Task: estimate the r2SCAN+rVV10 result for a free-standing (100) film of 6 cation layers cut from polar orthorhombic (Pca21) Hf0.5Zr0.5O2 (polar axis c, Hf and Zr in alternate planes, 1×2 cell, bare, doped with 1 La for Hf and 1 F for O per 51 Å² cell, dopants in the second cation layer at the face with the lower vacuum level before doping) (remark: not checked against measurements).
Answer: mean effective co-ordination number of lanthanum 6.5, mean La bond distance 2.367 angstrom, mean net atomic charge of La from Bader analysis 2.16 e, mean cation CN of F 3, mean F bond distance 2.350 angstrom and mean net atomic charge of F from Bader analysis -0.82 e